DFT results

Fe5Pb (space group P-3m1), ferromagnetic configuration | PBEsol | unit-cell edge length a 4.108 Å | lattice parameter c 5.347 Å | crystallographic density Dx 10.34 g/cc
SnGe14Si (space group P3m1) | r2SCAN | ΔHf 0.0 eV per atom